{"compound": "BaGdAgSe3", "space_group": "Cmcm", "method": "r2SCAN+rVV10", "occupied Gd 4f band centre relative to the VBM [eV]": -4.87, "number of electrons in occupied 4p states per Se atom": 4.9, "occupied Se 4p band centre relative to the VBM [eV]": -2.16}
{"compound": "AuLa2ScTe5", "space_group": "#36", "method": "r2SCAN+rVV10", "occupied Sc 3d band centre relative to the VBM [eV]": -2.69, "number of electrons in occupied 5s states per Te atom": 1.7, "occupied Te 5s band centre relative to the VBM [eV]": -11.52, "number of electrons in occupied 5p states per Te atom": 4.5, "occupied Te 5p band centre relative to the VBM [eV]": -3.06}
{"compound": "Tl4SeI2", "space_group": "Pbam", "method": "r2SCAN+rVV10", "occupied I 5p band centre relative to the VBM [eV]": -2.12}
{"compound": "Cs3GaTe3", "space_group": "#12", "method": "r2SCAN+rVV10", "occupied Te 5s band centre relative to the VBM [eV]": -9.77, "number of electrons in occupied 5p states per Te atom": 4.9, "occupied Te 5p band centre relative to the VBM [eV]": -0.97}
{"compound": "K3Se6UV2", "space_group": "#12", "method": "r2SCAN+rVV10", "occupied V 3d band centre relative to the VBM [eV]": -1.13, "number of electrons in occupied 4p states per Se atom": 4.8, "occupied Se 4p band centre relative to the VBM [eV]": -2.84}
{"compound": "Br3Pb3Sb", "space_group": "#11", "method": "r2SCAN+rVV10", "occupied Sb 5p band centre relative to the VBM [eV]": -2.02, "number of electrons in occupied 4p states per Br atom": 5.4, "occupied Br 4p band centre relative to the VBM [eV]": -3.39}
{"compound": "CuLaMnSe3", "space_group": "#11", "method": "r2SCAN", "occupied Mn 3d band centre relative to the VBM [eV]": -3.08, "number of electrons in occupied 4p states per Se atom": 4.8, "occupied Se 4p band centre relative to the VBM [eV]": -2.92}
{"compound": "IPuS", "space_group": "#59", "method": "r2SCAN+rVV10", "occupied I 5p band centre relative to the VBM [eV]": -2.70}
{"compound": "KPPdS4", "space_group": "#136", "method": "r2SCAN+rVV10", "occupied S 3p band centre relative to the VBM [eV]": -2.83}
{"compound": "CsK2LaCl6", "space_group": "R3", "method": "r2SCAN+rVV10", "occupied La 4f band centre relative to the VBM [eV]": -0.42, "number of electrons in occupied 3p states per Cl atom": 5.6, "occupied Cl 3p band centre relative to the VBM [eV]": -0.65}
{"compound": "CuInS8V4", "space_group": "#119", "method": "r2SCAN", "occupied V 3d band centre relative to the VBM [eV]": -1.92, "number of electrons in occupied 3p states per S atom": 4.7, "occupied S 3p band centre relative to the VBM [eV]": -3.57}
{"compound": "C17H16Cl2FePdS2", "space_group": "P-1", "method": "r2SCAN+rVV10", "occupied H 1s band centre relative to the VBM [eV]": -6.47, "number of electrons in occupied 3p states per S atom": 3.9, "number of electrons in occupied 3p states per Cl atom": 5.5, "occupied Cl 3p band centre relative to the VBM [eV]": -2.17}